Computed values

Cd2HgS3 (space group P6_3mc), neutral H_i, supercell size: 36 atoms, reference: pure elements by DFT-HSE06 (remark: doubtful: it includes the strain energy of another functional's geometry) → ΔE_f 1.46 eV
USiSe (space group I4/mmm), neutral B interstitial, 30-atom cell, from the pure elements by GAM (remark: doubtful: it includes the strain energy of another functional's geometry) → ΔE_f -0.61 eV
NbOsSb (space group F-43m), neutral Os_i, supercell size: 24 atoms, reference: pure elements by vdW-DF (remark: doubtful: it includes the strain energy of another functional's geometry) → ΔE_f 3.79 eV
TiCu2Ge (space group P4/mmm), neutral C_i, supercell size: 32 atoms, reference: pure elements by SevenNet-l3i5 (machine-learned potential) → ΔE_f 0.61 eV